Formula & Space group & Case & Functional & Remark & ΔE$_{f}$ [eV] \\
\hline
Ba-Mg-Sn compound BaMg$_{6}$Sn$_{2}$ & P4/mmm, no. 123 & Sn$_\text{Mg}^{×}$ defect (14-fold site), 36-atom cell, from the pure elements & r2SCAN+SOC & - & -0.2 \\
Ag-Cu compound AgCu$_{2}$ & Fd-3m, no. 227 & V$_\text{Cu}^{×}$ defect, 24-atom cell, Ag-rich & PET-OMat-S (machine-learned potential) & - & 0.8 \\
Pb$_{3}$Sn$_{2}$SSe$_{4}$ & I4/mmm, no. 139 & Pb$_\text{Sn}^{×}$ defect, 30-atom cell, from the pure elements & SG4 & - & -0.1 \\
Sn$_{2}$PtS$_{5}$Se & - & V$_\text{Sn}^{×}$ defect (next to 6 S) in a sheet, 27-atom cell, from the pure elements & r2SCAN+SOC & doubtful: it includes the strain energy of another functional's geometry & 5.1 \\
Mg-In-Bi compound Mg$_{14}$InBi & P4/mmm, no. 123 & V$_\text{Mg}^{×}$ defect (site 1 of 5), 32-atom cell, from the pure elements & HSE06 & doubtful: it includes the strain energy of another functional's geometry & 0.6 \\
Y-Rh-In compound Y$_{3}$Rh$_{3}$In$_{2}$ & P6$_{3}$/mcm, no. 193 & V$_\text{Y}^{×}$ defect, 32-atom cell, from the pure elements & OFR2 & doubtful: it includes the strain energy of another functional's geometry & 3.4 \\
KAgCdS$_{2}$ (potassium silver cadmium sulfide) & P2/c, no. 13 & V$_\text{Cd}^{×}$ defect, 30-atom cell, from the pure elements & HSE06 & - & 2.7 \\
Na2LiTaS4 & P-42m & neutral Ta-on-Li antisite, 32-atom cell, from the pure elements & vdW-DF-cx & - & 2.7 \\
Sc-Ta-Fe compound ScTaFe$_{4}$ & F-43m, no. 216 & C$_\text{i}^{×}$ defect, 24-atom cell, from the pure elements & BEEF-vdW & doubtful: it includes the strain energy of another functional's geometry & 0.9 \\
Cd$_{2}$Zn$_{4}$S$_{3}$Se$_{3}$ & Pmm2, no. 25 & V$_\text{Se}^{×}$ defect (site 2 of 3), 24-atom cell, from the pure elements & LDA & doubtful: it includes the strain energy of another functional's geometry & 3.8 \\
Pb$_{4}$SnS$_{3}$Se$_{2}$ & Imm2, no. 44 & Pb$_\text{Se}^{×}$ defect (next to 6 Pb), 30-atom cell, from the pure elements & LDA & doubtful: it includes the strain energy of another functional's geometry & 2.4 \\
ZnNi$_{2}$Se$_{4}$ (zinc nickel selenide) & I4$_{1}$/amd, no. 141 & Zn$_\text{Ni}^{×}$ defect, 28-atom cell, from the pure elements & PET-OMat-S (machine-learned potential) & - & -0.1 \\
W3VS5Se3 & P3m1 & neutral S vacancy (site 5 of 5), 36-atom cell, from the pure elements & SevenNet-l3i5 (machine-learned potential) & doubtful: it includes the strain energy of another functional's geometry & 2.7 \\
Sc$_{3}$MoN$_{4}$ (scandium molybdenum nitride) & P2/c, no. 13 & V$_\text{Mo}^{×}$ defect, 32-atom cell, from the pure elements & PBEsol & - & 3.6 \\
Cs$_{4}$Au$_{2}$AsBi & Amm2, no. 38 & Li$_\text{i}^{×}$ defect, 32-atom cell, from the pure elements & PBEsol+D3 & doubtful: it includes the strain energy of another functional's geometry & 0.8 \\
Y$_{4}$GaN$_{3}$ (yttrium gallium nitride) & P6$_{3}$/mmc, no. 194 & N$_\text{i}^{×}$ defect, 48-atom cell, from the pure elements & HSE06 & doubtful: it includes the strain energy of another functional's geometry & 0.4 \\